Simulation summary

BaMgPt2Al intermetallic in No. 119, Fe-on-Pt substitution (Fe_Pt), site fraction 1/10 | r2SCAN | a-axis length: 4.338 Å | c lattice constant: 11.61 Å | ⟨dNN⟩ (dopant site, 5-fold coordination): 2.726 Å | change in cell volume per atom: 0.456 %
YB6 in Pm-3m, F substituting for B, 1 in 24 | PBEsol | a-axis length: 4.119 Å | ⟨dNN⟩ (dopant site, 5-fold coordination): 2.193 Å | change in cell volume per atom: 2.605 %
MgCu2SiS4 in Pmn21, Na substituting for Mg, 1 in 4 | r2SCAN | a-axis length: 7.619 Å | cell length b: 6.403 Å | c lattice constant: 6.191 Å | ⟨dNN⟩ (dopant site, 4-fold coordination): 2.634 Å | change in cell volume per atom: 1.322 %
MgLaNi2As2 (magnesium lanthanum nickel arsenide) in No. 12, In-on-Mg substitution (In_Mg), site fraction 1/4 | r2SCAN | a-axis length: 7.147 Å | cell length b: 4.124 Å | c lattice constant: 7.156 Å | ⟨dNN⟩ (dopant site, 12-fold coordination): 2.789 Å | change in cell volume per atom: 1.498 %
As1 P2 Se1 Y4 in No. 10, Te-on-Se substitution (Te_Se), site fraction 1/4 | r2SCAN | a-axis length: 7.046 Å | cell length b: 4.064 Å | c lattice constant: 7.071 Å | ⟨dNN⟩ (dopant site, 6-fold coordination): 3.022 Å | change in cell volume per atom: 1.337 %
trirutile-type MgTa2O6, Co-on-Mg substitution (Co_Mg), site fraction 1/4 | HSE06 | a-axis length: 4.729 Å | c lattice constant: 9.177 Å | ⟨dNN⟩ (dopant site, 6-fold coordination): 2.112 Å | change in cell volume per atom: 0.176 %
Mg3Y2 in P4/mmm | r2SCAN | a-axis length: 3.765 Å | c lattice constant: 18.82 Å
RhCo2Al3 intermetallic in No. 123 | PBEsol | a-axis length: 2.883 Å | c lattice constant: 8.597 Å | crystal density: 7.014 g/cm3 | average nearest-neighbour interatomic distance: 2.476 Å | shortest nearest-neighbor distance: 2.459 Å
YRuPdSi2 (yttrium ruthenium palladium silicide) in No. 119, Pb-on-Si substitution (Pb_Si), site fraction 1/10 | r2SCAN | a-axis length: 4.093 Å | c lattice constant: 10.22 Å | ⟨dNN⟩ (dopant site, 5-fold coordination): 2.656 Å | change in cell volume per atom: 3.601 %
TiSi4C5 in Cm, Al substituting for Si (site 4 of 4), 1 in 12 | r2SCAN | a-axis length: 10.44 Å | cell length b: 3.107 Å | c lattice constant: 7.755 Å | ⟨dNN⟩ (dopant site, 4-fold coordination): 2.007 Å | change in cell volume per atom: 1.107 %
CaBiO2I in I4mm, Y substituting for Ca, 1 in 5 | r2SCAN | a-axis length: 4.038 Å | c lattice constant: 13.40 Å | ⟨dNN⟩ (dopant site, 4-fold coordination): 2.229 Å | change in cell volume per atom: 1.360 %
Pd12Au3Sb (palladium gold antimonide) in No. 123 | r2SCAN | a-axis length: 4.008 Å | c lattice constant: 15.63 Å
Pt5Se6Te4 in P-1, P substituting for Se (site 2 of 3), 1 in 12 | rVV10 | a-axis length: 3.945 Å | cell length b: 6.620 Å | c lattice constant: 14.54 Å | ⟨dNN⟩ (dopant site, 3-fold coordination): 2.448 Å | change in cell volume per atom: -0.770 %
CrMnFeGa intermetallic in No. 216 | PBEsol | a-axis length: 5.618 Å
CuAl2-type Fe2B | PBEsol | a-axis length: 5.008 Å | c lattice constant: 4.179 Å | crystal density: 7.762 g/cm3 | average nearest-neighbour interatomic distance: 2.124 Å | average distance between Fe and its 15 nearest neighbours: 2.465 Å [measured: a = 5.11 Å (body-centered tetragonal), density 7.43 g/cm³]
Ge1 O6 Sc1 Ta1 in No. 102, Ca-on-Sc substitution (Ca_Sc), site fraction 1/4 | r2SCAN | a-axis length: 4.678 Å | c lattice constant: 9.188 Å | ⟨dNN⟩ (dopant site, 6-fold coordination): 2.236 Å | change in cell volume per atom: 1.859 %
ilmenite-type MgGeO3 in R-3, In substituting for Mg, 1 in 8 | r2SCAN | a-axis length: 5.000 Å | c lattice constant: 13.90 Å | ⟨dNN⟩ (dopant site, 6-fold coordination): 2.205 Å | change in cell volume per atom: 3.450 %
Pd3NiGe4 in Pm | r2SCAN | a-axis length: 5.647 Å | cell length b: 3.552 Å | c lattice constant: 6.169 Å | crystal density: 8.971 g/cm3 | average nearest-neighbour interatomic distance: 2.445 Å | conventional-cell β: 90.06 degrees
ordered SnS1.6Se0.4 in No. 164, Br-on-S substitution (Br_S) (site 3 of 4), site fraction 1/24 | r2SCAN+D3(BJ) | a-axis length: 3.706 Å | c lattice constant: 30.23 Å | ⟨dNN⟩ (dopant site, 3-fold coordination): 2.873 Å | change in cell volume per atom: 1.360 %
La9Ru4In5 intermetallic in No. 139 | r2SCAN | a-axis length: 10.89 Å | c lattice constant: 8.365 Å
low-pressure Mg3BN3, Se-on-B substitution (Se_B), with 12.5% selenium | r2SCAN | a-axis length: 3.549 Å | c lattice constant: 16.13 Å | ⟨dNN⟩ (dopant site, 2-fold coordination): 1.779 Å | change in cell volume per atom: 1.519 %
SbSeI in P21/c, Br substituting for I, 1 in 12 | rev-vdW-DF2 | a-axis length: 4.133 Å | cell length b: 10.48 Å | c lattice constant: 8.710 Å | ⟨dNN⟩ (dopant site, 2-fold coordination): 2.997 Å | change in cell volume per atom: -0.673 %
Sr3YRhO6 (strontium yttrium rhodium oxide) in No. 167 | HSE06 | a-axis length: 9.764 Å | c lattice constant: 11.30 Å
YRuSi in P4/nmm, Pd substituting for Ru, 1 in 8 | r2SCAN | a-axis length: 4.173 Å | c lattice constant: 6.587 Å | ⟨dNN⟩ (dopant site, 4-fold coordination): 2.508 Å | change in cell volume per atom: -0.333 %